Calculated properties

Task: estimate the MACE-MPA-0 (machine-learned potential) result for the (110) InNiBi surface [F-43m] (4.5 Å thin film).
Answer: surface formation energy 0.53 J m-2

Q: What does r²SCAN+SOC give for the (10-10) Zn6S5Se surface [P31m] (11.4 Å thin film) (remark: doubtful: it includes the strain energy of another functional's geometry)?
A: The surface formation energy is 0.48 J m-2.

Q: What does LDA give for the (100) AgAl3 surface [P4/nmm] (8.6 Å thin film) (remark: doubtful: it includes the strain energy of another functional's geometry)?
A: The surface formation energy is 1.10 J m-2.

Q: What does EAM (force field) give for the (001) PtAu5Cu6 surface [Immm] (11.8 Å thin film)?
A: The surface formation energy is 1.29 J m-2.

Q: What does PET-MAD-S 1.6 (machine-learned potential) give for the (11-20) surface of Sc3HfSn2C2 [P3m1] (8.3 Å film)?
A: The surface formation energy is 1.79 J m-2.

Q: What does r²SCAN+D3(BJ) give for the (001) RuP3 surface [P-1] (3.6 Å thin film)?
A: The surface formation energy is 1.74 J m-2.

Task: estimate the EAM (force field) result for the (100) Fe4Pt2Pd3 surface [C2/m] (12.0 Å thin film).
Answer: surface formation energy 2.31 J m-2

Q: What does PET-OMAD-S (machine-learned potential) give for the (110) Ba2SrGa surface [P4/mmm] (11.6 Å thin film)?
A: The surface formation energy is 0.32 J m-2.

Q: What does r2SCAN give for the (110) Ti4FePd3 surface [P4/mmm] (6.0 Å thin film)?
A: The surface formation energy is 1.93 J m-2.

Q: What does HSE03+SOC give for the (001) AuCuSeS3 surface [P21/m] (22.9 Å thin film) (remark: doubtful: it includes the strain energy of another functional's geometry)?
A: The surface formation energy is 0.15 J m-2.

Task: estimate the PBEsol result for the (10-10) RhAl6Ge2 surface [P-62m] (17.5 Å thin film).
Answer: surface formation energy 0.92 J m-2

Task: estimate the HSE06 result for the (010) Hf3P surface [Cmcm] (10.2 Å thin film) (remark: doubtful: it includes the strain energy of another functional's geometry).
Answer: surface formation energy 2.05 J m-2